Relaxed structures from a DFT study of Mn substituting for Cu at the coincidence interface of Al-terminated θ-CuAl2(001) with Ta-terminated WC-type TaN(0001)

They can include metastable forms and reference structures, such as a clean host or a free molecule. Learned potentials proposed many of the starting structures, and made any amorphous part.

A periodic cell (Al62Cu30MnN45Ta60, net moment 2.5 μB), relaxed in r2SCAN with the first 48 atoms held:
198
Lattice="6.0007 6.0007 0 -12.0015 6.0007 0 -0.9272 -0.064 23.9931" pbc="T T T"
Cu -1.676 2.666 0.045
Cu 0.016 4.354 0.049
Al -8.408 5.082 0.227
Al -3.831 6.52 0.214
Al -1 6.489 0.239
Al 1.745 6.916 0.224
Al -7.107 9.763 0.186
Al -3.812 3.678 0.258
Al -6.543 7.135 0.324
Al -4.467 9.224 0.326
Al 0.644 2.031 0.43
Al 2.367 4.183 0.426
Al 4.484 6.301 0.42
Al -0.233 8.9 1.346
N -9.531 5.256 20.32
N -7.523 7.259 20.347
N -5.535 9.249 20.348
N -1.137 2.862 20.418
N -3.934 3.651 20.368
N -6.737 4.447 20.389
N 0.883 4.844 20.41
N -1.928 5.659 20.368
N -12.331 6.046 20.366
N -4.745 6.469 20.356
N 2.879 6.842 20.411
N 0.071 7.654 20.395
N -10.321 8.055 20.365
N -2.721 8.462 20.39
N -8.333 10.058 20.376
Ta -4.314 2.047 21.843
Ta -5.137 4.861 21.806
Ta -7.973 5.676 21.791
Ta -0.339 6.023 21.839
Ta -10.721 6.429 21.774
Ta -3.154 6.846 21.805
Ta -8.712 8.436 21.81
Ta -3.969 9.682 21.793
Ta -6.727 10.421 21.815
Ta -1.525 1.22 21.89
Ta 0.488 3.234 21.888
Ta -2.366 4.076 21.852
Ta 2.478 5.23 21.939
Ta -5.948 7.657 21.87
Ta -1.124 8.832 21.93
Cu -6.841 4.748 23.86
Cu -3.059 8.53 23.858
Cu -11.805 5.641 23.961
Cu -9.945 7.494 23.956
Cu -8.205 8.429 1.931
Cu -2.833 2.012 1.967
Cu -5.317 5.318 2.048
Cu 0.604 5.513 1.999
Cu -5.745 10.882 1.954
Cu -2.617 8.084 2.11
Al -1.359 4.002 2.471
Al -9.679 6.336 2.543
Al -0.564 1.176 3
Al 1.453 3.208 2.988
Al -7.708 10.38 3.226
Al -4.578 3.178 3.337
Al -7.738 4.351 3.276
Al -3.273 6.008 3.331
Al -6.46 7.243 3.265
Al -4.514 9.193 3.343
Al 2.468 6.185 3.374
Al -0.537 7.246 3.416
Cu -8.614 8.096 4.237
Cu -2.486 2.265 4.336
Cu -5.494 11.28 4.314
Cu -5.542 5.242 4.407
Cu 0.396 5.154 4.392
Cu -2.561 8.178 4.529
Al -6.596 9.257 5.327
Al 2.465 4.164 5.436
Al -3.481 4.265 5.488
Al 4.433 6.215 5.527
Al -10.578 7.219 5.518
Al -6.515 3.175 5.563
Al -0.458 3.153 5.615
Al -7.65 6.033 5.572
Al 1.385 7.225 5.626
Al -4.657 7.348 5.617
Al -1.578 6.125 5.747
Al -3.555 10.152 5.849
Cu -2.544 2.279 6.724
Cu -8.453 8.126 6.659
Cu 0.529 5.143 6.848
Cu -5.469 5.214 6.779
Cu -5.595 11.237 6.789
Cu -2.453 8.133 7.008
Cu -5.97 8.873 7.613
Al 3.984 4.428 7.68
Al -4.931 2.86 7.834
Al 1.434 2.982 7.827
Al -2.934 4.828 8.007
Al -7.446 4.133 8.068
Al -9.63 6.202 8.078
Al -0.688 1.176 8.169
Al 2.191 6.372 8.215
Al -6.887 6.746 8.233
Al -0.784 6.673 8.385
Al -4.221 7.208 8.416
Cu -0.688 3.923 8.63
Mn -3.837 9.716 8.688
Cu -2.72 2.485 9.023
Cu -5.239 4.974 9.135
Cu -8.567 8.346 9.071
Cu -6.099 10.859 9.111
Al 3.742 4.136 10.75
Al 1.694 2.099 10.795
Al -6.867 4.44 10.85
Al 0.821 4.879 10.758
Al -9.636 5.258 10.793
Al -1.898 5.668 10.791
Al 0.013 7.653 10.836
Al -2.745 8.44 10.764
Al -5.469 9.176 10.776
Al -0.351 0.255 10.935
Al -1.168 2.908 10.861
Al -3.952 3.644 10.852
Al -4.739 6.476 10.933
Al 2.801 6.926 10.85
Al -7.51 7.193 10.893
Ta -1.542 1.271 13.141
Ta -4.35 2.054 13.123
Ta 0.484 3.255 13.103
Ta -2.332 4.069 13.116
Ta 2.481 5.257 13.087
Ta -7.929 5.651 13.1
Ta -0.323 6.046 13.126
Ta -10.708 6.461 13.111
Ta -3.118 6.855 13.116
Ta -5.925 7.664 13.106
Ta -8.715 8.468 13.134
Ta -1.137 8.848 13.116
Ta -3.92 9.652 13.134
Ta -6.71 10.464 13.111
Ta -5.133 4.848 13.152
N -1.134 2.871 14.591
N -3.938 3.66 14.594
N -6.742 4.458 14.59
N 0.876 4.858 14.578
N -9.537 5.266 14.581
N -1.931 5.667 14.593
N -12.332 6.07 14.58
N -4.734 6.465 14.589
N 2.859 6.862 14.59
N -7.532 7.265 14.58
N 0.058 7.66 14.594
N -10.33 8.075 14.584
N -2.733 8.459 14.59
N -5.534 9.27 14.582
N -8.332 10.074 14.579
Ta -1.53 1.26 16.035
Ta -4.332 2.055 16.035
Ta 0.471 3.26 16.029
Ta -2.329 4.057 16.032
Ta -5.131 4.855 16.03
Ta 2.471 5.26 16.029
Ta -7.93 5.658 16.018
Ta -0.328 6.055 16.033
Ta -10.731 6.463 16.019
Ta -3.129 6.856 16.028
Ta -5.929 7.659 16.02
Ta -8.729 8.462 16.02
Ta -1.13 8.855 16.032
Ta -3.93 9.658 16.02
Ta -6.731 10.464 16.019
N -1.132 2.859 17.493
N -3.932 3.655 17.487
N -6.733 4.454 17.48
N 0.871 4.857 17.493
N -9.533 5.26 17.465
N -1.929 5.657 17.486
N -12.338 6.063 17.476
N -4.733 6.459 17.478
N 2.869 6.857 17.494
N -7.531 7.26 17.469
N 0.068 7.656 17.492
N -10.335 8.066 17.475
N -2.728 8.457 17.481
N -5.534 9.26 17.47
N -8.336 10.065 17.478
Ta -4.329 2.049 18.948
Ta -2.328 4.052 18.943
Ta -5.13 4.851 18.931
Ta -7.927 5.652 18.914
Ta -0.325 6.053 18.947
Ta -10.732 6.457 18.912
Ta -3.127 6.854 18.93
Ta -5.929 7.654 18.923
Ta -8.729 8.457 18.923
Ta -3.926 9.653 18.915
Ta -6.731 10.456 18.924
Ta -1.53 1.255 18.955
Ta 0.47 3.255 18.953
Ta 2.472 5.254 18.956
Ta -1.127 8.852 18.953

A periodic cell (Al62Cu30MnN45Ta60, net moment 2.9 μB), relaxed in r2SCAN with the first 48 atoms held:
198
Lattice="6.0007 6.0007 0 -12.0015 6.0007 0 -0.9272 -0.064 23.9931" pbc="T T T"
Cu -1.676 2.666 0.045
Cu 0.016 4.354 0.049
Al -8.408 5.082 0.227
Al -3.831 6.52 0.214
Al -1 6.489 0.239
Al 1.745 6.916 0.224
Al -7.107 9.763 0.186
Al -3.812 3.678 0.258
Al -6.543 7.135 0.324
Al -4.467 9.224 0.326
Al 0.644 2.031 0.43
Al 2.367 4.183 0.426
Al 4.484 6.301 0.42
Al -0.233 8.9 1.346
N -9.531 5.256 20.32
N -7.523 7.259 20.347
N -5.535 9.249 20.348
N -1.137 2.862 20.418
N -3.934 3.651 20.368
N -6.737 4.447 20.389
N 0.883 4.844 20.41
N -1.928 5.659 20.368
N -12.331 6.046 20.366
N -4.745 6.469 20.356
N 2.879 6.842 20.411
N 0.071 7.654 20.395
N -10.321 8.055 20.365
N -2.721 8.462 20.39
N -8.333 10.058 20.376
Ta -4.314 2.047 21.843
Ta -5.137 4.861 21.806
Ta -7.973 5.676 21.791
Ta -0.339 6.023 21.839
Ta -10.721 6.429 21.774
Ta -3.154 6.846 21.805
Ta -8.712 8.436 21.81
Ta -3.969 9.682 21.793
Ta -6.727 10.421 21.815
Ta -1.525 1.22 21.89
Ta 0.488 3.234 21.888
Ta -2.366 4.076 21.852
Ta 2.478 5.23 21.939
Ta -5.948 7.657 21.87
Ta -1.124 8.832 21.93
Cu -6.841 4.748 23.86
Cu -3.059 8.53 23.858
Cu -11.805 5.641 23.961
Cu -9.945 7.494 23.956
Cu -8.227 8.474 1.944
Cu -5.784 10.902 1.931
Cu -2.85 2.047 1.962
Cu 0.61 5.529 2.008
Cu -5.349 5.357 2.054
Cu -2.593 8.106 2.098
Al -1.348 4.021 2.438
Al -9.684 6.381 2.522
Al -0.575 1.233 2.979
Al 1.458 3.268 3.047
Al -7.713 4.438 3.247
Al -4.58 3.228 3.342
Al 4.297 4.415 3.27
Al -3.282 6.077 3.317
Al -6.438 7.313 3.263
Al -4.492 9.257 3.279
Al 2.471 6.237 3.385
Al -0.51 7.294 3.425
Cu -2.455 2.352 4.32
Cu -8.569 8.171 4.267
Cu -5.488 11.344 4.251
Cu 0.41 5.223 4.41
Cu -5.552 5.301 4.422
Cu -2.529 8.275 4.499
Al -3.437 4.359 5.441
Al -10.592 7.336 5.445
Al -6.561 9.302 5.383
Al 2.506 4.311 5.538
Al 4.441 6.332 5.528
Al -6.494 3.244 5.581
Al -7.635 6.139 5.616
Al 1.432 7.332 5.628
Al -4.609 7.401 5.571
Al -0.424 3.277 5.728
Al -1.571 6.233 5.743
Al -3.559 10.26 5.729
Cu -2.509 2.417 6.725
Cu -8.549 8.239 6.667
Cu -5.582 11.4 6.666
Cu -5.38 5.284 6.79
Cu 0.521 5.327 6.887
Cu -2.482 8.299 6.973
Cu -5.31 9.026 7.438
Al -7.62 10.277 7.872
Al -5.083 2.703 8.005
Al 1.545 3.258 7.953
Al -7.407 4.358 7.965
Al -3.105 4.677 8.041
Al -9.515 6.242 7.962
Al 2.543 6.247 7.969
Al -0.551 1.296 8.12
Al -6.723 7.08 8.136
Al -1.031 6.689 8.394
Al -4.016 7.197 8.486
Mn -0.752 3.954 8.588
Cu -3.516 9.717 8.932
Cu -2.752 2.345 9.023
Cu -5.532 11.095 8.996
Cu -5.309 5.035 9.147
Cu -8.601 8.292 9.117
Al 1.628 2.042 10.794
Al -3.958 3.618 10.814
Al -6.912 4.402 10.828
Al 0.765 4.799 10.756
Al -9.603 5.303 10.838
Al -1.864 5.589 10.792
Al 2.782 6.832 10.832
Al -0.006 7.644 10.829
Al -5.489 9.272 10.778
Al -8.325 10.057 10.796
Al -0.396 0.108 10.927
Al -1.203 2.808 10.869
Al -4.742 6.503 10.937
Al -7.463 7.179 10.866
Al -2.723 8.359 10.853
Ta -1.551 1.236 13.133
Ta -4.35 2.04 13.111
Ta 0.471 3.23 13.112
Ta -2.337 4.046 13.12
Ta -5.136 4.836 13.137
Ta 2.459 5.228 13.091
Ta -7.933 5.642 13.101
Ta -0.327 6.032 13.13
Ta -10.728 6.439 13.123
Ta -3.119 6.828 13.13
Ta -5.932 7.655 13.11
Ta -8.734 8.443 13.135
Ta -1.13 8.836 13.123
Ta -3.924 9.637 13.138
Ta -6.73 10.433 13.123
N -1.143 2.849 14.59
N -3.946 3.648 14.589
N -6.743 4.45 14.588
N 0.865 4.842 14.584
N -9.538 5.252 14.584
N -1.931 5.649 14.597
N -12.344 6.051 14.587
N -4.74 6.452 14.588
N 2.851 6.844 14.586
N -7.537 7.253 14.582
N 0.058 7.65 14.594
N -10.341 8.055 14.589
N -2.733 8.446 14.591
N -5.538 9.256 14.589
N -8.347 10.054 14.583
Ta -1.538 1.247 16.035
Ta -4.335 2.044 16.033
Ta 0.464 3.247 16.032
Ta -2.334 4.044 16.032
Ta -5.133 4.845 16.028
Ta 2.464 5.247 16.031
Ta -7.933 5.648 16.019
Ta -0.332 6.045 16.035
Ta -10.738 6.45 16.022
Ta -3.131 6.845 16.03
Ta -5.932 7.648 16.022
Ta -8.735 8.449 16.023
Ta -1.131 8.845 16.034
Ta -3.932 9.647 16.022
Ta -6.737 10.451 16.024
N -1.136 2.85 17.494
N -3.935 3.647 17.486
N -6.734 4.447 17.48
N 0.867 4.849 17.495
N -9.535 5.251 17.466
N -1.932 5.649 17.487
N -12.342 6.054 17.477
N -4.735 6.451 17.477
N 2.865 6.849 17.495
N -7.534 7.252 17.47
N 0.067 7.649 17.492
N -10.339 8.057 17.477
N -2.73 8.45 17.482
N -5.536 9.252 17.471
N -8.34 10.056 17.48
Ta -4.331 2.045 18.948
Ta -2.33 4.048 18.943
Ta -5.131 4.847 18.93
Ta -7.928 5.648 18.915
Ta -0.327 6.049 18.948
Ta -10.733 6.452 18.913
Ta -3.128 6.85 18.931
Ta -5.93 7.651 18.924
Ta -8.731 8.452 18.924
Ta -3.927 9.649 18.916
Ta -6.733 10.451 18.925
Ta -1.532 1.251 18.955
Ta 0.468 3.25 18.954
Ta 2.47 5.25 18.957
Ta -1.128 8.848 18.953

A periodic cell (Al62Cu30MnN45Ta60, net moment 1.5 μB), relaxed in r2SCAN with the first 48 atoms held:
198
Lattice="6.0007 6.0007 0 -12.0015 6.0007 0 -0.9272 -0.064 23.9931" pbc="T T T"
Cu -1.676 2.666 0.045
Cu 0.016 4.354 0.049
Al -8.408 5.082 0.227
Al -3.831 6.52 0.214
Al -1 6.489 0.239
Al 1.745 6.916 0.224
Al -7.107 9.763 0.186
Al -3.812 3.678 0.258
Al -6.543 7.135 0.324
Al -4.467 9.224 0.326
Al 0.644 2.031 0.43
Al 2.367 4.183 0.426
Al 4.484 6.301 0.42
Al -0.233 8.9 1.346
N -9.531 5.256 20.32
N -7.523 7.259 20.347
N -5.535 9.249 20.348
N -1.137 2.862 20.418
N -3.934 3.651 20.368
N -6.737 4.447 20.389
N 0.883 4.844 20.41
N -1.928 5.659 20.368
N -12.331 6.046 20.366
N -4.745 6.469 20.356
N 2.879 6.842 20.411
N 0.071 7.654 20.395
N -10.321 8.055 20.365
N -2.721 8.462 20.39
N -8.333 10.058 20.376
Ta -4.314 2.047 21.843
Ta -5.137 4.861 21.806
Ta -7.973 5.676 21.791
Ta -0.339 6.023 21.839
Ta -10.721 6.429 21.774
Ta -3.154 6.846 21.805
Ta -8.712 8.436 21.81
Ta -3.969 9.682 21.793
Ta -6.727 10.421 21.815
Ta -1.525 1.22 21.89
Ta 0.488 3.234 21.888
Ta -2.366 4.076 21.852
Ta 2.478 5.23 21.939
Ta -5.948 7.657 21.87
Ta -1.124 8.832 21.93
Cu -6.841 4.748 23.86
Cu -3.059 8.53 23.858
Cu -11.805 5.641 23.961
Cu -9.945 7.494 23.956
Cu -8.211 8.453 1.938
Cu -5.763 10.876 1.936
Cu -2.842 2.01 1.956
Cu 0.609 5.509 2.015
Cu -5.337 5.33 2.053
Cu -2.585 8.083 2.095
Al -1.354 4.002 2.455
Al -9.669 6.361 2.534
Al -0.553 1.209 2.981
Al 1.478 3.234 3.041
Al -7.72 4.4 3.25
Al -4.567 3.199 3.331
Al -3.266 6.041 3.304
Al -6.433 7.28 3.256
Al -4.485 9.217 3.295
Al -7.709 10.4 3.251
Al 2.465 6.211 3.399
Al -0.506 7.277 3.428
Cu -2.452 2.304 4.307
Cu -8.553 8.141 4.263
Cu -5.479 11.319 4.257
Cu 0.408 5.195 4.42
Cu -5.531 5.267 4.41
Cu -2.531 8.226 4.501
Al -6.546 9.283 5.344
Al -3.43 4.311 5.444
Al 2.522 4.243 5.531
Al 4.447 6.268 5.525
Al -10.533 7.271 5.462
Al -6.505 3.215 5.571
Al -0.408 3.17 5.604
Al -7.617 6.088 5.591
Al -4.608 7.374 5.573
Al 1.397 7.287 5.65
Al -1.58 6.185 5.761
Al -3.53 10.203 5.763
Cu -2.506 2.333 6.697
Cu -8.437 8.172 6.678
Cu -5.56 11.333 6.669
Cu -5.402 5.249 6.759
Cu 0.534 5.185 6.869
Cu -2.433 8.243 6.988
Cu -5.465 8.949 7.466
Al -7.712 10.321 7.818
Al 1.507 3.077 7.854
Al -5.004 2.771 7.955
Al -2.948 4.703 8.027
Al -9.513 6.187 7.981
Al -0.601 1.204 8.1
Al -7.345 4.237 8.082
Al 2.426 6.261 8.055
Al -6.709 6.905 8.235
Al -0.854 6.615 8.415
Al -4.014 7.135 8.457
Cu -0.683 3.852 8.595
Cu -3.584 9.662 8.857
Cu -2.701 2.381 9.007
Cu -5.611 11.023 9.004
Mn -5.16 4.978 9.127
Cu -8.59 8.289 9.103
Al 1.663 2.063 10.801
Al -3.945 3.619 10.826
Al 3.684 4.075 10.773
Al -6.822 4.427 10.822
Al 0.772 4.857 10.783
Al -9.587 5.266 10.825
Al -1.975 5.649 10.793
Al 2.776 6.879 10.837
Al 0.007 7.659 10.821
Al -5.481 9.253 10.798
Al -0.373 0.156 10.915
Al -1.185 2.878 10.859
Al -4.747 6.515 10.923
Al -7.461 7.162 10.871
Al -2.725 8.429 10.864
Ta -1.541 1.251 13.133
Ta -4.348 2.044 13.117
Ta 0.477 3.245 13.104
Ta -2.333 4.056 13.114
Ta -5.133 4.846 13.131
Ta 2.469 5.244 13.094
Ta -7.931 5.648 13.102
Ta -0.332 6.041 13.129
Ta -10.715 6.452 13.118
Ta -3.12 6.847 13.136
Ta -5.932 7.666 13.113
Ta -8.724 8.455 13.135
Ta -1.131 8.843 13.121
Ta -3.927 9.654 13.146
Ta -6.724 10.449 13.116
N -1.138 2.858 14.588
N -3.944 3.658 14.585
N -6.737 4.457 14.586
N 0.869 4.852 14.579
N -9.536 5.263 14.588
N -1.933 5.658 14.597
N -12.338 6.061 14.584
N -4.74 6.457 14.588
N 2.857 6.854 14.588
N -7.534 7.259 14.583
N 0.058 7.654 14.594
N -10.336 8.066 14.586
N -2.733 8.457 14.595
N -5.539 9.265 14.591
N -8.341 10.065 14.583
Ta -1.534 1.254 16.033
Ta -4.333 2.05 16.032
Ta 0.467 3.254 16.029
Ta -2.332 4.051 16.031
Ta -5.132 4.851 16.027
Ta 2.467 5.254 16.03
Ta -7.931 5.654 16.02
Ta -0.33 6.05 16.034
Ta -10.735 6.458 16.021
Ta -3.13 6.852 16.031
Ta -5.931 7.654 16.023
Ta -8.732 8.456 16.023
Ta -1.13 8.851 16.033
Ta -3.931 9.655 16.025
Ta -6.734 10.458 16.023
N -1.134 2.855 17.492
N -3.933 3.651 17.486
N -6.734 4.451 17.48
N 0.868 4.854 17.494
N -9.534 5.257 17.467
N -1.931 5.653 17.487
N -12.34 6.06 17.477
N -4.734 6.456 17.478
N 2.867 6.854 17.494
N -7.533 7.257 17.471
N 0.068 7.654 17.492
N -10.338 8.062 17.477
N -2.729 8.455 17.483
N -5.535 9.257 17.472
N -8.338 10.061 17.48
Ta -4.33 2.047 18.947
Ta -2.329 4.05 18.942
Ta -5.13 4.849 18.93
Ta -7.928 5.65 18.915
Ta -0.326 6.051 18.947
Ta -10.733 6.455 18.913
Ta -3.128 6.852 18.931
Ta -5.93 7.653 18.924
Ta -8.73 8.455 18.924
Ta -3.927 9.651 18.917
Ta -6.732 10.454 18.925
Ta -1.531 1.253 18.955
Ta 0.469 3.253 18.954
Ta 2.471 5.252 18.957
Ta -1.127 8.851 18.953

A periodic cell (Al62Cu30MnN45Ta60, net moment 2.1 μB), relaxed in r2SCAN with the first 48 atoms held:
198
Lattice="6.0007 6.0007 0 -12.0015 6.0007 0 -0.9272 -0.064 23.9931" pbc="T T T"
Cu -1.676 2.666 0.045
Cu 0.016 4.354 0.049
Al -8.408 5.082 0.227
Al -3.831 6.52 0.214
Al -1 6.489 0.239
Al 1.745 6.916 0.224
Al -7.107 9.763 0.186
Al -3.812 3.678 0.258
Al -6.543 7.135 0.324
Al -4.467 9.224 0.326
Al 0.644 2.031 0.43
Al 2.367 4.183 0.426
Al 4.484 6.301 0.42
Al -0.233 8.9 1.346
N -9.531 5.256 20.32
N -7.523 7.259 20.347
N -5.535 9.249 20.348
N -1.137 2.862 20.418
N -3.934 3.651 20.368
N -6.737 4.447 20.389
N 0.883 4.844 20.41
N -1.928 5.659 20.368
N -12.331 6.046 20.366
N -4.745 6.469 20.356
N 2.879 6.842 20.411
N 0.071 7.654 20.395
N -10.321 8.055 20.365
N -2.721 8.462 20.39
N -8.333 10.058 20.376
Ta -4.314 2.047 21.843
Ta -5.137 4.861 21.806
Ta -7.973 5.676 21.791
Ta -0.339 6.023 21.839
Ta -10.721 6.429 21.774
Ta -3.154 6.846 21.805
Ta -8.712 8.436 21.81
Ta -3.969 9.682 21.793
Ta -6.727 10.421 21.815
Ta -1.525 1.22 21.89
Ta 0.488 3.234 21.888
Ta -2.366 4.076 21.852
Ta 2.478 5.23 21.939
Ta -5.948 7.657 21.87
Ta -1.124 8.832 21.93
Cu -6.841 4.748 23.86
Cu -3.059 8.53 23.858
Cu -11.805 5.641 23.961
Cu -9.945 7.494 23.956
Cu -8.225 8.44 1.937
Cu -5.769 10.905 1.945
Cu -2.847 2.028 1.972
Cu 0.578 5.542 1.994
Cu -5.347 5.34 2.051
Cu -2.64 8.1 2.111
Al -1.384 4.024 2.452
Al -9.697 6.347 2.535
Al -0.579 1.208 2.992
Al 1.431 3.236 2.965
Al 4.265 4.407 3.208
Al -4.594 3.201 3.339
Al -7.75 4.361 3.26
Al -3.311 6.027 3.346
Al -6.48 7.267 3.27
Al -4.542 9.224 3.32
Al 2.431 6.21 3.382
Al -0.566 7.284 3.431
Cu -8.649 8.109 4.241
Cu -2.506 2.29 4.346
Cu -5.516 11.316 4.305
Cu 0.337 5.165 4.368
Cu -5.579 5.258 4.411
Cu -2.614 8.205 4.534
Al -6.61 9.3 5.312
Al 2.401 4.196 5.405
Al -3.522 4.28 5.499
Al 4.418 6.245 5.493
Al -6.57 3.194 5.576
Al -7.697 6.046 5.558
Al -10.607 7.244 5.561
Al 1.343 7.254 5.625
Al -4.725 7.375 5.629
Al -0.469 3.17 5.685
Al -1.639 6.152 5.739
Al -3.613 10.192 5.823
Cu -8.506 8.17 6.638
Cu -2.574 2.295 6.731
Cu -5.517 5.215 6.781
Cu 0.446 5.204 6.822
Cu -5.602 11.295 6.818
Cu -2.531 8.176 7.005
Al 3.961 4.529 7.57
Cu -5.992 8.886 7.601
Al -4.972 2.867 7.837
Al 1.499 3.214 7.999
Al -3.003 4.834 8.025
Al -7.506 4.135 8.098
Al -0.651 1.224 8.156
Al -9.697 6.368 8.216
Al -6.911 6.738 8.208
Al 2.061 6.372 8.274
Al -0.89 6.712 8.372
Al -4.256 7.245 8.433
Cu -0.772 3.922 8.566
Cu -3.881 9.808 8.705
Cu -2.748 2.452 9.024
Cu -5.276 4.973 9.136
Mn -8.39 8.49 9.066
Cu -6.242 10.796 9.131
Al 0.859 4.852 10.741
Al -10.247 8.082 10.739
Al -1.148 2.903 10.841
Al -3.945 3.644 10.847
Al 3.712 4.216 10.787
Al -9.645 5.211 10.832
Al -1.885 5.654 10.787
Al 0.017 7.626 10.82
Al -2.771 8.449 10.798
Al -5.56 9.128 10.766
Al -0.311 0.274 10.928
Al -6.835 4.423 10.879
Al -4.724 6.474 10.931
Al 2.806 6.93 10.869
Al -7.525 7.124 10.877
Ta -1.533 1.27 13.142
Ta -4.347 2.054 13.123
Ta 0.497 3.253 13.09
Ta -2.321 4.061 13.115
Ta 2.483 5.261 13.096
Ta -7.929 5.637 13.107
Ta -0.316 6.04 13.121
Ta -10.696 6.461 13.116
Ta -3.113 6.842 13.125
Ta -5.924 7.65 13.112
Ta -8.704 8.466 13.115
Ta -1.134 8.838 13.122
Ta -3.928 9.639 13.13
Ta -6.699 10.465 13.122
Ta -5.126 4.842 13.153
N -1.127 2.868 14.588
N -3.933 3.656 14.595
N -6.736 4.451 14.593
N 0.879 4.854 14.579
N -9.533 5.259 14.584
N -1.925 5.661 14.594
N -12.327 6.072 14.583
N -4.731 6.457 14.594
N 2.864 6.863 14.593
N -7.532 7.26 14.577
N 0.061 7.656 14.595
N -10.319 8.074 14.577
N -2.73 8.452 14.592
N -5.533 9.262 14.587
N -8.325 10.07 14.575
Ta -1.526 1.259 16.035
Ta -4.328 2.052 16.036
Ta 0.476 3.258 16.026
Ta -2.325 4.053 16.032
Ta -5.127 4.85 16.032
Ta 2.475 5.257 16.029
Ta -7.928 5.654 16.02
Ta -0.324 6.052 16.033
Ta -10.727 6.461 16.018
Ta -3.126 6.851 16.03
Ta -5.927 7.654 16.022
Ta -8.725 8.46 16.017
Ta -1.127 8.85 16.034
Ta -3.927 9.654 16.021
Ta -6.727 10.461 16.02
N -1.128 2.858 17.492
N -3.929 3.652 17.488
N -6.731 4.451 17.482
N 0.874 4.855 17.493
N -9.531 5.257 17.465
N -1.926 5.654 17.487
N -12.335 6.061 17.476
N -4.731 6.456 17.479
N 2.872 6.855 17.495
N -7.53 7.258 17.469
N 0.071 7.654 17.493
N -10.332 8.064 17.474
N -2.726 8.454 17.482
N -5.531 9.257 17.47
N -8.333 10.063 17.477
Ta -4.328 2.048 18.948
Ta -2.326 4.051 18.943
Ta -5.129 4.85 18.931
Ta -7.926 5.65 18.915
Ta -0.324 6.052 18.947
Ta -10.73 6.456 18.912
Ta -3.126 6.853 18.931
Ta -5.928 7.653 18.923
Ta -8.728 8.456 18.922
Ta -3.925 9.651 18.916
Ta -6.73 10.455 18.924
Ta -1.528 1.254 18.955
Ta 0.472 3.253 18.953
Ta 2.473 5.253 18.956
Ta -1.126 8.851 18.953
